| crystal | space group | case | theory | density of states within about 0.4 eV of the Fermi level [states/eV per atom] |
|---|---|---|---|---|
| monoclinic Y5ZrSb6 | C2/m | point defect V_Sb (q = 0) (site 2 of 2), periodic cell with 36 atoms | AM05 | 0.372 |